HSE gives a Sn-for-Sb substitution in Al₆As₅Sb [R3] (1 in every 4 substituted) (remark: doubtful) a total magnetic moment per cell of 0.500 μB and a largest local spin magnetic moment μ_spin of 0.103 μB. rVV10 gives a neutral vanadium antisite on the Nb site (site 2 of 2) in Nb₂WVS₈ [Pmm2] (supercell of 24 atoms) a density of states within about 0.4 eV of the Fermi energy of 0.521 states/eV per atom, a spin polarisation near the Fermi level of -8.99 %, a total magnetic moment per cell of 3.4 μB and a largest local spin magnetic moment μ_spin of 1.086 μB.